Computed values

Sr2Au3Al4Sb in P-4m2
functional: DFT (r2SCAN)
resistivity–mean free path product along the worst axis: 46.1 ×10⁻¹⁶ Ω m²